Computed values

We ran MS0 on cubic Ga1 Mg1 Rh1 Zr1 in F4̄3m, No. 216 and found that its real part of the complex refractive index at 193 nm is 1.315 and its extinction coefficient at 193 nm is 2.062.
When cubic Ga1 Li2 Rh1 in F4̄3m, No. 216 is calculated with optB88-vdW (remark: doubtful), the real part of the complex refractive index at 193 nm is 1.267.
We ran r²SCAN on tetragonal ordered MgHf₀.₅Zr₀.₅RhGa in P4̄m2, No. 115 and found that its real part of the complex refractive index at 193 nm is 1.281 and its extinction coefficient at 193 nm is 2.207.